Simulation summary

AlAs, point defect Ni_Al; r²SCAN; distance between Ni and its nearest neighbor As in the -1 charge state 2.36 Å; displacement of Ni from the lattice site in charge state -1 0.12 Å; distance between Ni and its nearest neighbor As in the -2 charge state 2.34 Å; displacement of Ni from the lattice site in charge state -2 0.04 Å